DFT results

CaBi2TiO6 [R3], Hf substituting for Bi (3-fold site), 1 in 6 / r2SCAN+rVV10 / net spin magnetization integrated over the cell 1 μB / largest single-site spin moment (m_max) 0.528 μB
monoclinic MgV₂O₆ (magnesium metavanadate) [C2/c], Cu at the Mg position (Cu_Mg), substitution level 1/4 / r²SCAN / net spin magnetization integrated over the cell 1 μB / largest single-site spin moment (m_max) 0.698 μB
FeAsO4 [C2], Co substituting for Fe, 1 in 4 / r²SCAN / net spin magnetization integrated over the cell 1 μB / largest single-site spin moment (m_max) 3.893 μB
rhombohedral HfGe₄SiN₈ [R3m], C at the N position (CN) (next to 1 Si), substitution level 1/32 / r²SCAN / net spin magnetization integrated over the cell 1 μB / largest single-site spin moment (m_max) 0.466 μB
monoclinic AgNCO [P2₁/m], As at the O position (AsO), substitution level 1/8 / optB86b-vdW / net spin magnetization integrated over the cell 0.933 μB / largest single-site spin moment (m_max) 0.180 μB
monoclinic tungsten trioxide [P2₁/c], Ir at the W position (IrW) (site 2 of 2), substitution level 1/8 / GGA-PBEsol (remark: doubtful: the moment doesn't fit the electron count, so bands are partly filled on this k-mesh) / net spin magnetization integrated over the cell 2.333 μB / largest single-site spin moment (m_max) 0.764 μB
monoclinic Fe₂CrO₅ [C2/c], neutral O vacancy (VO) (next to 1 Cr and 3 Fe), supercell of 48 atoms / HISS (remark: doubtful: the cells may be in different spin or electronic states, so their differences needn't come from the stated change) / net spin magnetization integrated over the cell 0.000 μB / largest single-site spin moment (m_max) 2.565 μB
trigonal NaAcFeH₆ [P3m1], neutral H interstitial (Hᵢ), supercell of 27 atoms / HLE17 / net spin magnetization integrated over the cell 1 μB / largest single-site spin moment (m_max) 0.668 μB
spinel zinc gallate [Fd3̄m], Rh at the Zn position (RhZn), 25% Rh-doped / GGA-PBEsol / net spin magnetization integrated over the cell 3 μB / largest single-site spin moment (m_max) 1.865 μB
rhombohedral GaS (gallium(II) sulfide) [R3̄m], Mo at the S position (MoS), substitution level 1/14 / rMS-RPBEl / net spin magnetization integrated over the cell 2 μB / largest single-site spin moment (m_max) 1.818 μB
rhombohedral BaTl₂Cr₂O₈ [R3̄m], neutral Ba interstitial (Baᵢ), supercell of 26 atoms / GGA-PBEsol / net spin magnetization integrated over the cell 2 μB / largest single-site spin moment (m_max) 0.640 μB
orthorhombic MgY₂S₄ [Cmc2₁], neutral Y vacancy (VY) (6-fold site), supercell of 28 atoms / LDA (remark: doubtful) / net spin magnetization integrated over the cell 0.001 μB / largest single-site spin moment (m_max) 0.001 μB
wurtzite zinc selenide, C at the Se position (CSe), substitution level 1/18 / r2SCAN+rVV10 (remark: doubtful: the moment doesn't fit the electron count, so bands are partly filled on this k-mesh) / net spin magnetization integrated over the cell 1.185 μB / largest single-site spin moment (m_max) 0.379 μB
PbRu2O6 [P-31m], neutral Pb-on-Ru antisite, 27-atom cell / PBEsol+SOC (remark: doubtful: a missing or small moment may come from starting with too little spin, or none) / net spin magnetization integrated over the cell 0.004 μB / largest single-site spin moment (m_max) 0.002 μB
Ga3Al3B2P8 [R3m], Si substituting for Ga (site 2 of 3), 16.7% Si / r2SCAN+D3(BJ) (remark: doubtful: the cell isn't fully relaxed) / net spin magnetization integrated over the cell 0.181 μB / largest single-site spin moment (m_max) 0.034 μB
tetragonal Cs₂V₅O₁₃ [I4mm], neutral Ne at an interstitial site (Neᵢ), supercell of 40 atoms / r²SCAN / net spin magnetization integrated over the cell 2 μB / largest single-site spin moment (m_max) 0.604 μB